Simulation summary

Within r2SCAN on HSE06 geometries, an interstitial H atom neighboring an Y-for-Zr substitution in monoclinic ZrO2 (charge +1, spin 1/2, about C1 symmetry, nucleus: O with 3 Zr at 2.14 to 2.17 Å and 1 O at 2.31 Å, 2.31 Å from the atom with the most spin) (remark: a lower, rearranged state exists) is found to have a C_Q(¹⁷O) of -6.78 MHz and a spin-up minus spin-down electron count in the atom's Voronoi cell of 0.416 electrons.
A Nb-for-Hf substitution neighboring an Al-for-Hf substitution in monoclinic HfO2 (charge +1, spin 1/2, about C1 symmetry, nucleus: O with 3 Hf at 2.03 to 2.16 Å, 2.94 Å from the atom with the most spin) was studied in r2SCAN on HSE06 geometries (remark: a lower, rearranged state exists), where its C_Q(¹⁷O) equals -0.97 MHz and its spin-up minus spin-down electron count in the atom's Voronoi cell equals 0.029 electrons.
Within r2SCAN on HSE06 geometries, a La-for-Al substitution neighboring a C-for-Al substitution in alpha-Al2O3 [R-3c] (charge +2, spin 1/2, about C1 symmetry, nucleus: O with 4 Al at 1.85 to 1.98 Å, 4.83 Å from the atom with the most spin) is found to have a C_Q(¹⁷O) of 2.05 MHz and a spin-up minus spin-down electron count in the atom's Voronoi cell of 0.021 electrons.